First-principles data

| compound | symmetry | system | theory | remark | result | measured |
|---|---|---|---|---|---|---|
| TiPtSi (titanium platinum silicide) | #216 | temperature: 300, bands: hse06, carriers: holes, doping: 19 | strained cells' stresses (r2SCAN) | - | longitudinal modulus M passed to AMSET 283 GPa | - |
| LaSb2O | #31 | - | r2SCAN | - | net magnetic moment μ 0.00 μB per atom | - |
| Ca2BeSiF2 | #194 | - | r2SCAN | - | bulk modulus 73 GPa | - |
| Cs2MgSnTe4 | I-42m | temperature: 300 | Boltzmann equation in r2SCAN+rVV10 | - | isotropically averaged lattice contribution to the thermal conductivity at 300 K (vdW-corrected r2SCAN) 1.03 W/mK; κ_lat along the lowest-conductivity axis (T = 300 K, BTE, r²SCAN) 0.78 W/mK; max-to-min anisotropy ratio of the phonon thermal conductivity at 300 K from r²SCAN BTE calculations 1.97; average frequency-normalised phonon linewidth at 300 K (Boltzmann transport, r2SCAN) 2.00 %; wave-like tunneling fraction of the lattice thermal conductivity at 300 K from the Boltzmann transport equation with r2SCAN 6.12 % | - |
| In5SnIrSi2O8S | #79 | - | r2SCANh | without LO-TO splitting | highest phonon wavenumber at q = 0 (without LO–TO splitting) 893 cm^-1 | - |
| Nb5In2Si (niobium indium silicide) | #140 | - | r2SCAN | - | formation energy -0.28 eV atom⁻¹ | - |
| KBa2AlTe4 | Pnma | - | HSE06 | - | calculated bandgap energy 2.83 eV | - |
| Ti5O9 (titanium oxide) | #12 | - | r2SCAN | - | bulk modulus 179 GPa | - |
| KCu2Se2 (potassium copper selenide) | #139 | - | r2SCAN | - | formation energy -0.65 eV atom⁻¹ | - |
| FeCoNi2 intermetallic | #123 | - | r2SCAN | - | volume per atom 10.9 Å³/atom | - |
| PbVO3 (lead vanadium oxide) | #74 | - | r2SCAN+U | - | formation energy -2.06 eV atom⁻¹ | - |
| Pb4Sn2TaAsO13 | #4 | - | r2SCAN | - | mass density 8.83 g/cm^3; formation energy ΔEcp relative to the most competing phases 39 meV per atom; energy of cohesion 4.92 eV atom⁻¹ | - |
| Sc6O5N | #164 | - | PBEsol | - | formation energy -2.93 eV atom⁻¹ | - |
| zinc-blende aluminum antimonide | - | carriers: holes | full matrix elements in PBEsol, on HSE06's bands | - | μp (full-matrix-element calculation) 540 cm² V⁻¹ s⁻¹ | - |
| Cu2Cd Laves phase | P63/mmc | - | r2SCAN | - | net magnetic moment μ 0.00 μB per atom | - |
| BaLaNbVO6 | #113 | - | r2SCAN, for the best-conducting or the mean polarisation | above a zero of ε1 at 0.81 eV that is too damped to count | lowest plasmon excitation energy (polarization-averaged or polarized along the best-conducting direction) 13.39 eV | - |
| BiIr2Te3 | P-3m1 | (0001) surface | r2SCAN+rVV10 | - | specific surface energy 0.36 J m⁻² | - |
| TiAuGa intermetallic | #216 | - | r2SCAN | - | volume per atom 18.4 Å³/atom | - |
| CaPb4Te5 (calcium lead telluride) | #87 | (310) surface | r2SCAN+rVV10 | - | specific surface energy 0.35 J m⁻² | - |
| sodium iodide(11-20) slab | #194 | - | r2SCAN | - | specific surface energy 0.12 J m⁻² | - |
| MnTi2O6 (manganese titanium oxide) | #136 | - | r2SCAN+U | - | calculated smallest direct gap 1.28 eV | - |
| Sc4As3S | #65 | - | r2SCAN | - | phonon-limited resistivity at 300 K along the most conductive direction (r2SCAN, with any spin-orbit correction) 16.15 μΩ·cm | - |
| YSiS | #129 | - | r2SCAN | - | calculated bandgap energy 0.00 eV | - |
| Nb7V2O10 (niobium vanadium oxide) | #123 | - | Meep, on r2SCAN+U | - | wire-grid polarization extinction ratio (PER) at 365 nm 21.6 dB; wire-grid pass-axis transmission (365 nm) 65 % | - |
| Li2ScZrSb8O15N | #5 | - | r2SCAN+rVV10 | - | modulus of rigidity 19 GPa; Young's modulus E 51 GPa | - |
| La4O4S3 | #38 | - | HSE06 | - | calculated bandgap energy 3.39 eV | - |
| Ba2Pt2Au | Immm | - | r2SCAN | - | net magnetic moment μ 0.00 μB per atom | - |
| PbLaInTe3 (lead lanthanum indium telluride) | #44 | temperature: 600, bands: hse06, carriers: holes, doping: 19 | strained cells' stresses (r2SCAN+rVV10) | - | longitudinal modulus M passed to AMSET 63 GPa | - |
| strontium peroxide | #71 | - | r2SCAN | - | formation energy -2.08 eV atom⁻¹ | SrO2 (I4/mmm): formation enthalpy -641.42 kJ/mol (298 K) |
| Zr2H3Se | P-3m1 | - | PBEsol | - | bulk modulus 58 GPa | - |
| Ta3W2Al intermetallic | #123 | - | r2SCAN | - | net magnetic moment μ 0.00 μB per atom | - |
| Si4C4O | P-3m1 | temperature: 300 | HSE06 | - | component of the lattice thermal conductivity tensor along c at 300 K (DFT-HSE06, BTE) 148.36 W/mK | - |